According to r²SCAN, a free-standing [100] NW (diameter 0.42 nm) of orthorhombic TiSi in Pnma, No. 62 (6 atoms per repeat, as Ti3Si3) (remark: partly reconstructed from the ideal cut; magnetic here, unlike the bulk, perhaps spuriously) has a broadened density of states at the Fermi level (E_F in the band gap) of 0.0041 states/(eV atom).

According to PBEsol on rescaled r2SCAN geometries, a free-standing 1.12 nm thick (110) film of Mo in Im-3m (5 atomic layers, with 7.1 F atoms/nm² adsorbed in an ordered layer on the top face) has a DOS at E_F per conductor atom of 0.734 states/(eV atom).

According to GGA-PBEsol, chemical (antisite) disorder in cubic IrAl in Pm3̄m, No. 221 (long-range order parameter 0.75, where 1 is ordered and 0 random) (remark: a cell changed shape, which a film might not allow) has an electronic density of states at the Fermi energy, N(E_F) of 0.34 states/(eV atom) and a per-atom energy increase over the pristine crystal of 0.233 eV atom⁻¹.

According to RPBE on rescaled r2SCAN geometries, a free-standing 2.96 nm thick (100) film of TiN in Fm-3m (14 atomic layers) has an electronic density of states at the Fermi energy, N(E_F) of 0.436 states/(eV atom).